## Ag2B2Se3S (C2), (210) surface, ending in S over Ag, from the bulk band edges
r2SCAN meta-GGA results
ionization potential: 5.53 eV

## Sr2CaMoO6 (Pmmn, no. 59), (100) facet, a half layer of O termination above O, Sr2CaMoO2, O and 2 O, from the bulk band edges
r2SCAN meta-GGA results
ionization potential: 5.91 eV

## Ge4SeS3 (Pm, no. 6), (103) facet, GeSeS termination above Ge, from the bulk band edges
r2SCAN+rVV10 results
ionization potential: 4.94 eV

## Ba5In2Al2IrO13Cl (P63/mmc), (0001) surface, ending in half a plane of BaOCl over Al, from the bulk band edges
r2SCAN meta-GGA results
ionization potential: 4.78 eV

## ScAsS (Pnma, no. 62), (101) facet, Sc termination above S, from the bulk band edges
HSE06 hybrid DFT results
ionization potential: 4.34 eV

## Zn4P6ON12 (I-43m, no. 217), (110) facet, a half layer of P termination above 2 N, Zn and P2N3, from the bulk band edges
HSE06 hybrid DFT results
ionization potential: 7.84 eV

## C20H26O16Zn2 (P-1, no. 2), (100) facet, Zn termination above O, from the bulk band edges
HSE06 hybrid DFT results
ionization potential: 6.79 eV

## ZrSe2S (P21/m), (001) surface, ending in 2 Se over Zr, from the bulk band edges
r2SCAN+rVV10 results
ionization potential: 5.90 eV

## Na3GeTe3 (P2_1/c, no. 14), (100) facet, Na termination above Te, from the bulk band edges
r2SCAN+rVV10 results
ionization potential: 4.46 eV

## Ge2SiS4 (P2_1/c, no. 14), (110) facet, GeS termination above S, from the bulk band edges
r2SCAN+rVV10 results
ionization potential: 5.94 eV

## LaAl3O6 (C2/c), (110) surface, ending in O over LaAlO2, from the bulk band edges
r2SCAN meta-GGA results
ionization potential: 8.32 eV

## BaSrLaBiO6 (P-1, no. 2), (010) facet, O termination above O and Sr, from the bulk band edges
r2SCAN meta-GGA results
ionization potential: 5.99 eV

## stannite Cu2CdSiTe4, (110) facet, Te termination above 2 Cu, from the bulk band edges
r2SCAN+rVV10 results
ionization potential: 5.36 eV

## GaAl4Sb5 (Imm2, no. 44), (010) facet, GaSb termination above AlSb, from the bulk band edges
r2SCAN+rVV10 results
ionization potential: 4.96 eV

## Cu2MgSiSe2S2 (Fmm2, no. 42), (001) facet, a half layer of Cu termination above 2 S, from the bulk band edges
r2SCAN meta-GGA results
ionization potential: 4.87 eV

## W11MoO36 (Pmmm), (001) surface, ending in half a plane of O over MoO, from the bulk band edges
HSE06 hybrid DFT results
ionization potential: 8.87 eV

## RbPrTe4 (P4/nbm), (001) surface, ending in half a plane of Rb over 2 Te, from the bulk band edges
r2SCAN+rVV10 results
remark: The ionisation energy lies outside the usual range, so it may be wrong; 4f levels left out
ionization potential: 1.58 eV

## TlScMo2O8 (P-3m1), (10-10) surface, ending in O (out of MoO2) over MoO (out of MoO2) and 2 O, from the bulk band edges
r2SCAN meta-GGA results
ionization potential: 9.26 eV

## AgMnInTe3 (Cm, no. 8), (010) facet, AgMnInTe3 termination above AgMnInTe3, from the bulk band edges
HSE06 hybrid DFT results
ionization potential: 5.48 eV

## Sr5Al2As6 (Pbam, no. 55), (010) facet, a half layer of Sr termination above Sr and As, from the bulk band edges
HSE06 hybrid DFT results
ionization potential: 2.67 eV

## K2HfF6 (Fm-3m), (111) surface, ending in KF3 over Hf, from the bulk band edges
r2SCAN meta-GGA results
ionization potential: 8.84 eV

## Ca2PN3 (Cmce), (021) surface, ending in Ca over N, Ca (out of CaN), N (out of CaN), P, N and Ca, from the bulk band edges
r2SCAN meta-GGA results
ionization potential: 2.64 eV

## Cd4Te3S (Pmn2_1, no. 31), (110) facet, CdS termination above CdTe, from the bulk band edges
HSE06 hybrid DFT results
ionization potential: 5.82 eV

## L-Mg2NF, (101) facet, F termination above Mg, from the bulk band edges
r2SCAN meta-GGA results
ionization potential: 3.80 eV

## MnTiVSe2S2 (Cm), (201) surface, ending in half a plane of Mn over S, from the bulk band edges
r2SCAN meta-GGA results
ionization potential: 4.57 eV

## BaPtTeO6 (P312, no. 149), (11-22) facet, O termination above 2 O, from the bulk band edges
r2SCAN meta-GGA results
ionization potential: 6.22 eV

## BaCuScSeS2 (Cmcm, no. 63), (130) facet, Cu termination above Ba, from the bulk band edges
r2SCAN meta-GGA results
ionization potential: 3.78 eV

## TiSn4O10 (P-1, no. 2), (012) facet, 5 O termination above Ti2Sn3, from the bulk band edges
r2SCAN meta-GGA results
ionization potential: 8.05 eV

## K4P2O7 (P63/mmc), (10-10) surface, ending in 2 K (out of K2P2O) over 2 O, P2O (out of K2P2O) and 4 O, from the bulk band edges
HSE06 hybrid DFT results
ionization potential: 5.86 eV

## Sr3CoIrO6 (R-3c, no. 167), (10-11) facet, O termination above SrCo, from the bulk band edges
r2SCAN meta-GGA results
ionization potential: 3.20 eV

## Ag3MnSc3S8 (R-3m, no. 166), (01-12) facet, AgMnScS3 (out of AgMnScS4) termination above S, from the bulk band edges
HSE06 hybrid DFT results
ionization potential: 5.83 eV

## Ti6Ga2O (Fm-3m, no. 225), (111) facet, O termination above Ti3Ga, from the bulk band edges
r2SCAN meta-GGA results
ionization potential: 4.60 eV